Computed values

According to r2SCANh, of the electrons alone, at long wavelengths, ZnWNF5 [P4] has a birefringence of 0.284 and a refractive index of 1.615.